Computed values

Cu₃Ti₄TaO₁₂ [P6₃/mcm]
functional: r2SCAN
formation energy: -2.61 eV/atom

Sc5Ge2S3 [C2/m]
functional: r2SCAN
formation energy: -1.68 eV/atom

ScZr₃O₄ [Pm-3m]
functional: r2SCAN
formation energy: -2.61 eV/atom

InV₂O₅ [Cmcm]
functional: r2SCAN
formation energy: -2.36 eV/atom

RaAg₂SiS₄ [Ama2]
functional: HSE06
formation energy: -0.99 eV/atom

Li₂TiN₂ [I4₁/acd]
functional: r2SCAN
formation energy: -1.18 eV/atom

CsNaLiCuTe₂ [P-4m2]
functional: HSE06+D3
formation energy: -0.93 eV/atom

La₃Ga₂CrO₉ [P2₁2₁2₁]
functional: r2SCAN
formation energy: -3.04 eV/atom

Tl₁₂Ru₁₂O₄₁ [P3m1]
functional: r2SCAN
formation energy: -1.05 eV/atom

Zn₃BeO₄ [Pmn2₁]
functional: HSE06
formation energy: -1.84 eV/atom

RbNaSi₄O₉ [R3]
functional: r2SCAN
formation energy: -2.82 eV/atom

Pb₃Bi₂₄ThTe₂₄S₄ [R3m]
functional: r2SCAN
formation energy: -0.31 eV/atom

Ta2Ni4Ir3Al6 [R-3m], no spin
functional: r2SCAN
formation energy: -0.65 eV/atom

Ca₄Nb₂O₉ [P2₁/c]
functional: r2SCAN
formation energy: -3.23 eV/atom

BaSr₂ONF [Pnma]
functional: HSE06
formation energy: -2.11 eV/atom

Hf2(O2)(PO4)2 [Cmce]
functional: r2SCAN
formation energy: -2.84 eV/atom

BaSr4O5 [R3m]
functional: r2SCAN
formation energy: -2.90 eV/atom

YF₃ (yttrium fluoride) [P-3c1]
functional: r2SCAN
formation energy: -4.46 eV/atom
observed: YF3 (Pnma): formation enthalpy -1718.8 kJ/mol (298 K)

Ba5Ge2Te2 [Cmce]
functional: r2SCAN
formation energy: -1.33 eV/atom

Zr₂Nb₃AlGeSi₂ [P4₁]
functional: r2SCAN
formation energy: -0.79 eV/atom

Cu₆Ge₅O₁₄(BO₃)F [P1]
functional: r²SCAN+U
formation energy: -1.50 eV/atom

La₇Cu₁₆SnO₃₂ [P1]
functional: HSE06
formation energy: -1.58 eV/atom

KGeNbO₅ [P-1]
functional: r2SCAN
formation energy: -2.40 eV/atom

Hf₈Te₇ [I4mm]
functional: r²SCAN+D4
formation energy: -0.67 eV/atom